DFT results

ordered Ge0.75Si0.25O2 (P2/m, No. 10), biaxially strained by +1.6% in the (010) plane; PBE+D3(BJ); mean electron effective mass 0.28 m_e
CdSiAsCl (P3m1, No. 156), at a pressure of 4 GPa; LDA; density of states within about 0.2 eV of the Fermi level 0.322 states/eV per atom
Li2Eu2Fe15 (R-3m, No. 166); PBE+U; lattice constant a 8.746 Å; lattice constant c 12.00 Å
hcp magnesium, biaxially strained by +2% in the (0001) plane; PBE; density of states within about 0.2 eV of the Fermi level 0.415 states/eV per atom; mean Fermi velocity 10.30 10⁵ m/s; energy relative to the unstrained cell 4.250 meV/atom; mean in-plane stress, positive in tension 1.446 GPa